r2SCAN+rVV10 gives the face-centered cubic Ru(111) surface (t_film = 15.2 Å) a density of states within about 0.2 eV of the Fermi energy of 1.181 states/eV per atom.